Computed values

Na4SeSO8 (F222) by r²SCAN (remark: doubtful) => harmonic mean of the directional hole effective masses 5.096 m_0
Bi2TiAlO6 (P4/mmm), external pressure of 1.5 GPa by r²SCAN => DOS near EF (about ±0.2 eV) 0.288 states/eV per atom
Be2Si (Fm-3m) by DFT-LDA => DOS near EF (about ±0.2 eV) 0.135 states/eV per atom
Li13Sn5 (P-3m1), +1.6% uniaxial strain along [1-100], other dimensions held by GGA-PBE => DOS near EF (about ±0.4 eV) 0.185 states/eV per atom
ScGe2SbTe5 (P3m1), (0001) in-plane biaxial strain of +1.5% by r²SCAN => calculated electronic band gap 0.36 eV
TiPb2S4Se2 (P-3m1) by PBE+D3(BJ) (remark: doubtful) => cell parameter along the c axis 17.24 angstrom
cubic perovskite CaHfO3 (Pm-3m), external pressure of 2 GPa by rVV10 (remark: doubtful) => harmonic mean of the directional hole effective masses 1.270 m_0
YAl2GaO6 (R3) by DFT-LDA => calculated electronic band gap 4.05 eV
CaCH2Se3Cl (C2/m) by GGA-PBEsol => enthalpy of formation -0.46 eV/atom
Si5GeN8 (Pm), +3% strain applied along the [100] axis by PET-MAD-S 1.6 (machine-learned potential) => E_strain 8.156 meV/atom, stress along the uniaxial loading direction (positive for tension) 8.430 GPa
Cu2CdSiSe4 (I-4), +0.5% strain applied along the [001] axis by GGA-PBEsol => average Poisson strain -0.200 %
FeCoPdNi (Pmmm) by SevenNet-0 (machine-learned potential) => shear modulus (VRH average) 48.93 GPa, VRH Young's modulus 131.4 GPa, Poisson's ratio (Voigt–Reuss–Hill average) 0.343, longitudinal wave velocity of the polycrystalline aggregate 4.652 km/s, aggregate shear-wave velocity VS 2.273 km/s, Debye temperature from elastic constants 329.6 K
TiMoS4 (P-6m2), +1.5% strain applied along the [1-100] axis by PBE+D3(BJ) (remark: doubtful: the average over energy may be far from the value at the Fermi level itself, and can even change the other way) => DOS near EF (about ±0.2 eV) 0.208 states/eV per atom
Mo2Pt4NiSi5 (Pm), uniaxial ε_[001] = +2%, ε⊥ = 0 by GGA-PBEsol => DOS near EF (about ±0.4 eV) 0.469 states/eV per atom, E_strain 5.247 meV/atom, stress along the uniaxial loading direction (positive for tension) 5.858 GPa
SrCuSb (P63/mmc), (0001) in-plane biaxial strain of +2% by PET-MAD-S 1.6 (machine-learned potential) => E_strain 7.869 meV/atom, mean biaxial stress (tension positive) 2.356 GPa
Ge2Sn3Si3 (R3m), external pressure of 1 GPa by PBE+D3(BJ) => electronic DOS g(EF) 0.028 states/eV per atom
IrSi2 (Fm-3m) by PET-OMAD-S (machine-learned potential) => lowest q = 0 optical phonon frequency ν_opt (minus sign if imaginary) 266.5 cm⁻¹
Sr2HfSnO6 (P4/mbm) by MACE-MPA-0 (machine-learned potential) => volume per atom 13.8 A^3/atom
Ba2ZrTiO6 (P4/mmm), -2.4% biaxial strain in the (001) plane by MACE-MPA-0 (machine-learned potential) => volume per atom 13.8 A^3/atom
GdTlW2O8 (C2/c) by PBE+U => unit-cell parameter a 11.11 angstrom, lattice constant b 10.84 angstrom, cell parameter along the c axis 7.488 angstrom, conventional unit cell angle β 130.4 °
PbZnSe2 (P3m1), external pressure of 1 GPa by GGA-PBE => unit-cell parameter a 4.103 angstrom, cell parameter along the c axis 8.220 angstrom, density 5.967 g/cc, average nearest-neighbor distance ⟨dNN⟩ 2.591 angstrom, shortest bond length from Zn to its first coordination sphere 2.468 angstrom, longest Zn bond length in the first coordination shell 2.585 angstrom
ZrCrN2 (P-3m1) by GGA-PBE (remark: not the ground state) => total magnetic moment per atom 0.59 Bohr magnetons per atom
KLaTi2O6 (P4/mmm) by GGA-PBE => volume per atom 12.2 A^3/atom
Ca2TiSnO6 (P4/mmm) by optB86b-vdW => calculated electronic band gap 1.79 eV